First-principles data

[r2SCANh] VO2(M1) (P21/c): largest atomic magnetic moment = 0.76 Bohr magnetons, magnetization = 0.00 T, energetic preference for ferromagnetism over the lowest-lying alternative ordering = -2 meV per magnetic atom
[r2SCAN] CuV2S4 (Fd-3m): largest atomic magnetic moment = 1.47 Bohr magnetons, magnetization = 0.29 T, unsigned degree of spin polarisation at E_F = 99 %, energetic preference for ferromagnetism over the lowest-lying alternative ordering = 13 meV per magnetic atom
[PBE] La2MoO5 (I4/m, no. 87): largest atomic magnetic moment = 0.29 Bohr magnetons, magnetization = 0.00 T, energetic preference for ferromagnetism over the lowest-lying alternative ordering = -22 meV per magnetic atom
[r2SCAN+U] beta-nickel(II) pyrophosphate: largest atomic magnetic moment = 1.74 Bohr magnetons, magnetization = 0.00 T, energetic preference for ferromagnetism over the lowest-lying alternative ordering = -4 meV per magnetic atom
[r2SCAN+U] LiV3O4 (Pm-3m, no. 221): largest atomic magnetic moment = 1.96 Bohr magnetons, magnetization = 0.00 T, unsigned degree of spin polarisation at E_F = 0.0 %, energetic preference for ferromagnetism over the lowest-lying alternative ordering = -254.1 meV per magnetic atom
[r2SCAN] Sr2GeTcO6 (P63/mmc): largest atomic magnetic moment = 1.38 Bohr magnetons, magnetization = 0.00 T, energetic preference for ferromagnetism over the lowest-lying alternative ordering = -73 meV per magnetic atom
[r2SCAN] Co2PtO5 (C2/c, no. 15): largest atomic magnetic moment = 0.06 Bohr magnetons, magnetization = 0.00 T, energetic preference for ferromagnetism over the lowest-lying alternative ordering = 18 meV per magnetic atom
[r2SCAN+U] NaMnCrO4 (Imma): largest atomic magnetic moment = 2.79 Bohr magnetons, magnetization = 0.92 T, energetic preference for ferromagnetism over the lowest-lying alternative ordering = 8 meV per magnetic atom